First-principles data

Q: What does r2SCAN ΔSCF on r2SCAN+rVV10 geometries give for a surface Ru atom (bonded to H and 9 Ru; level with the adsorbate-free surface's top heavy atom; one of 2 alike) beside the adsorbed product of the step OMe* → H2C=O* + H* (earlier: OMe is adsorbed alone) on pristine Ru(0001) (0.99 nm⁻² coverage) (remark: the product may have lower forms)?
A: The Ru 3d5/2 BE (vs. E$_F$, one-point calibration to experiment) is 279.68 eV, the Ru 3d5/2 core-level shift with respect to the substrate line is -0.31 eV, the initial-state part of BE(Ru 3d5/2) − BE(substrate Ru 3d5/2) is -0.24 eV and the Ru 3d5/2 final-state shift vs. the substrate line is -0.07 eV.